First-principles data

1. tetragonal (P42/nmc) Hf0.5Zr0.5O2 with Gd on 3.12% of the cation sites, Ga on 3.12% of the cation sites and compensating vacancies on 1.56% of the O sites, stress-free, one quasi-random Hf15Zr15GdGaO63 cell: r2SCAN+rVV10 (remark: the tetragonal cell is distorted, and is tetragonal only on average) mean Born effective charge of Gd 4.04 e, mean Born effective charge of Hf 5.26 e, mean Born effective charge of Zr 5.34 e, mean Born effective charge of Ga 3.27 e, mean Born effective charge of O -2.64 e
2. the Σ33 (714)[11-2] symmetric tilt grain boundary in bcc Nb: DFT (r2SCAN) (remark: not checked against measurements) work of separation to the crystal's plain, relaxed faces 3.59 J/m², work of cleaving the perfect crystal on the boundary's planes 4.86 J/m²
3. a-Si₃N₄ slab terminated by NH₂ (4.3 nm⁻²) and NH (4.3 nm⁻²), dimethylbis(methylcyclopentadienyl)hafnium adsorbed, 2.33 nm² surface unit cell, gas-phase pressure of 10 Pa: transition-state theory on rev-vdW-DF2//r2SCAN+rVV10 (remark: not checked against measurements; one patch of a glass that a learned potential made; the slab has a lower form) log10 of the equilibrium fractional coverage by the intact molecule, ignoring reactions (250 °C) -7.6
4. CaRh₂Ge₂ (No. 139): DFT (r2SCAN) (remark: not checked against measurements) squared Drude plasma energy (along a) 14.6 eV², squared Drude plasma energy (along c) 27.6 eV²
5. the gas-phase reaction W(CO)5(NH3) → W(CO)4(NH3) + CO: ωB97M(2)//PBE0-D3(BJ) (remark: this method missed its lab check) bond dissociation enthalpy at 298 K 177.5 kJ/mol
6. gaseous SiMe3(NH2), name: aminotrimethylsilane: binary-encounter-Bethe (BEB) theory on Hartree-Fock orbitals with an ωB97M-V threshold (remark: not checked against measurements) total electron-impact ionization cross section at 70 eV 14.5 Å², total electron-impact ionization cross section at 100 eV 14.1 Å², total electron-impact ionization cross section at 200 eV 11.0 Å², total electron-impact ionization cross section at 500 eV 6.40 Å², total electron-impact ionization cross section at 1000 eV 3.86 Å²
7. dissociative electron attachment to gas-phase SO₂F₂ yielding SOF₂⁻ + O: r2SCAN-D4//ωB97X-D3(BJ) (remark: not checked against measurements) thermochemical threshold energy at 0 K 3.03 eV
8. diamond cubic Si (Fd-3m), Ag on Si's site next to interstitial H, charge -1, spin 1/2, about Cs symmetry, nucleus: Si with 4 Si at 2.35 to 2.36 Å, 3.8 Å from the atom with the most spin, mean of 2 alike, the higher in axial coupling's size of 2 such: r2SCAN on HSE06 geometries (remark: not fully relaxed; the isotropic part lacks core polarization) isotropic ²⁹Si hyperfine coupling a -13.2 MHz, axial ²⁹Si hyperfine coupling b (A∥ = a + 2b) -2.20 MHz
9. polar Pca2₁ ZrO₂ containing Ga on 6.25% of cation sites together with compensating O-site vacancies on 1.56% of O sites, (001) epitaxial film, +1% biaxial strain, alloy modeled by one Zr₃₀Ga₂O₆₃ SQS: r2SCAN+rVV10 volume per cation site 34.21 Å³, mean polar displacement of the anions from their fluorite sites 0.227 Å, mean in-plane stress (positive if tensile) 3.9 GPa
10. NiAl (No. 221), Fe substituting for Al at the (112) antiphase boundary, 1/2[111̄] translation across the fault plane: PBEsol on r2SCAN geometries (remark: not checked against measurements) segregation energy (on the site nearest the fault plane, negative if bound) -0.389 eV
11. electron-induced heterolytic dissociation PH₂(SiH₃) → PH₂⁻ + SiH₃⁺ in the gas phase: CCSD(T)//ωB97X-D3(BJ) (remark: not checked against measurements) thermochemical threshold energy at 0 K 9.86 eV
12. GaAs, Au_{Ga} center: r2SCAN with HSE06 band edges zero phonon line (hole capture at charge -2) 0.88 eV, relaxation energy (hole capture at charge -2) 0.09 eV, emission width at 300 K (hole capture at charge -2) 0.16 eV
13. fluorinated monoclinic ZrO2(-111), with 18.0 F per nm², etch step HCl(g) → Cl (on 1 Zr) + H (on 1 O) (HCl splitting its H-Cl bond, starting over Zr and O), 1.33 nm² cell: RPBE//r2SCAN+rVV10 (remark: not checked against measurements; a higher saddle may lie on the way; the saddle covers only a later part of the step; the surface is metastable, as it has a lower form) activation barrier (from the adsorbed state) 1.39 eV, transition-state energy (relative to the separated reactants) 1.68 eV, overall barrier (largest rise from any state to a later one) 1.72 eV
14. +2 charged peroxide defect (self-trapped holes) in amorphous indium gallium zinc oxide (In:Ga:Zn = 4:1:1), localized within a few Å of an O site at the valence band maximum, originally coordinated by three In at 2.05, 2.11 and 2.15 Å: hybrid DFT (HSE06) (remark: a learned potential made the glass; not checked against measurements, and a related check on crystals missed; a single hole may be bound too weakly; one site in one model) effective correlation energy U -0.20 eV
15. wurtzite AlN with 4.17% Ga and 4.17% La on the cation sublattice, unstressed, disorder represented by a single Al₄₄Ga₂La₂N₄₈ quasirandom cell: hybrid DFT (HSE06) (remark: the same calculation in r2SCAN+rVV10 missed its lab check) optical permittivity perpendicular to c 4.38, optical permittivity along c 4.52
16. InGaZnO₄ (amorphous, low density, 5.53 g/cm³), Ga atom (bonded to 4 O; 3.40 Å from the defect) at interstitial H (charge -1; as H on metal; nearest metals In at 1.8 Å, In at 2.0 Å, In at 3.3 Å, Zn at 3.4 Å and Ga at 3.4 Å): LAK on r2SCAN geometries (remark: such values missed their lab check; a learned potential made the glass; usually not the lowest form at this charge) quadrupole coupling C_Q of ⁷¹Ga -23.6 MHz